hybrid DFT (HSE06) run on CdSb2O6 in P-31m finished: calculated least direct gap = 3.87 eV
hybrid DFT (HSE06) run on LuCuO2 in #166 finished: calculated least direct gap = 4.08 eV
hybrid DFT (HSE06) run on SmScSe3 in #63 (remark: 4f levels left out) finished: calculated least direct gap = 1.40 eV, calculated band gap with spin-orbit coupling = 0.78 eV
hybrid DFT (HSE06) run on Y3VO6 in #73 finished: calculated least direct gap = 2.92 eV, calculated band gap with spin-orbit coupling = 2.92 eV
hybrid DFT (HSE06) run on Zn2PbSiAs4 in #82 finished: calculated least direct gap = 0.68 eV
hybrid DFT (HSE06) run on Ra3Lu4O9 in R-3 finished: calculated least direct gap = 4.58 eV
hybrid DFT (HSE06) run on LaSiBO5 stillwellite in #144 finished: calculated least direct gap = 7.18 eV, calculated band gap with spin-orbit coupling = 7.18 eV
hybrid DFT (HSE06) run on Sr5CaO6 in #12 finished: calculated least direct gap = 4.95 eV, calculated band gap with spin-orbit coupling = 4.82 eV, density = 4.80 g/cm³, energy above competing phases = 16 meV/atom